isolated slab with 8 metal-atom layers built from bulk ferroelectric Pca21 ZrO2 in the (011) orientation, polar axis: c, adsorbates: none, face labels: as-cut polarization
functional: LDA on r2SCAN+rVV10 geometries
remark: not checked against measurements
E(parent bulk) − E(monoclinic P21/c bulk): 40.1 meV per cation